DFT results

Compound  Space group  System  Method  Remark  Result
rhombohedral LaAlO3  R-3c  Mg on Al's site next to N on O's site, charge +4, C1 symmetry, local vibrational mode: the 4th highest of 4 found about its light atoms, mostly of atoms other than the defect's N and Mg  r2SCAN  its lab check passed, but had no case like this; may lie within the host's longitudinal optical band  harmonic vibrational frequency 797 cm⁻¹; harmonic mode frequency ω (defect Mg as ²⁶Mg instead of ²⁴Mg) 795 cm⁻¹
protolytic elimination of HCl from WCl5 + CH3CH2OH to form W(CH3CH2O)Cl4 in the gas phase  -  -  ωB97X-D3(BJ)  -  distance between the newly bonded W and O atoms in the first product 1.79 angstrom; Mayer bond index for the W-O bond formed in the first product 1.32; Hirshfeld charge q(W) in the first product 0.58 e; H-Cl bond length in the second product (bond formed by the reaction) 1.28 angstrom; Mayer bond order (MBO) of the newly formed H–Cl bond in the second product 0.99
Ge4Se3S  P-1  Sn on Se's site, an ordered alloy, on the 2i site with 3 Ge neighbours at a mean 2.57 Å  DD-RSH-CAM  a charge may not be stable  (+4/+2) charge transition level above the VBM 0.30 eV; (+4/+2) charge transition level below the CBM 1.12 eV
cobalt metal (Co)  P63/mmc, hexagonal  kink in the close-packed steps (A and B in turn) on the (0001) surface, no reconstruction, (-1 3 -2 18) vicinal surface with 7.7 Å wide terraces and a kink-kink distance of 6.1 Å, average of A- and B-type steps, average for 7-fold coordinated Co atoms (neighbors within 2.92 Å)  PBEsol  -  outward relaxation perpendicular to the vicinal surface relative to the bulk-terminated position -0.12 angstrom; mean bond-length relaxation (d − d_bulk)/d_bulk -2.1 %; mean energy of the filled d states (EF set to zero) -2.00 eV; local magnetic moment 1.80 μ_B